DFT results

[a symmetry test for polarity (on r2SCAN's structure)] ScSb(BO3)2 (space group R-3): intrinsic coercive field = 0 MV/cm
[a switching path (energies and Berry phases in r2SCAN+U+rVV10)] rhombohedral BiFeO₃ (space group R3c): intrinsic coercive field = 10.9 MV/cm
[a switching path (energies and Berry phases in r2SCAN+U)] BaPbFeNbO₆ (space group Aem2): intrinsic coercive field = 2.0 MV/cm
[a symmetry test for polarity (on r2SCAN's structure)] FeO (space group C2/m): intrinsic coercive field = 0 MV/cm
[a symmetry test for polarity (on r2SCAN+rVV10's structure)] Ge₅P₁₂Se₅ (space group P2₁/m): intrinsic coercive field = 0 MV/cm
[a symmetry test for polarity (on r2SCAN+U's structure)] CaMnO3 (space group Pnma): intrinsic coercive field = 0 MV/cm
[a switching path (energies and Berry phases in r2SCAN)] Rb₂BiSbF₈ (space group P2₁): intrinsic coercive field = 19.7 MV/cm
[a symmetry test for polarity (on r2SCAN+D4's structure)] Nb₃SI₇ (space group C2/m): intrinsic coercive field = 0 MV/cm
[a symmetry test for polarity (on r2SCAN+U's structure)] Li2MnF4 (space group Pmmn): intrinsic coercive field = 0 MV/cm
[a switching path (energies and Berry phases in r2SCAN+U)] Bi₈Fe₅Cr₃O₂₄ (space group P1): intrinsic coercive field = 20.0 MV/cm
[a switching path (energies and Berry phases in r2SCAN+U)] WMo7O24 (space group P1): intrinsic coercive field = 252.4 MV/cm
[a switching path (energies and Berry phases in r2SCAN)] KNbO3 (space group Amm2): intrinsic coercive field = 3.7 MV/cm
[a switching path (energies and Berry phases in r2SCAN)] Sr3Pb2Ti6SnO18 (space group Cm): intrinsic coercive field = 6.4 MV/cm
[a switching path (energies and Berry phases in r2SCAN+rVV10)] Cu3Cd6In3Sn2S14 (space group P1): intrinsic coercive field = 31.3 MV/cm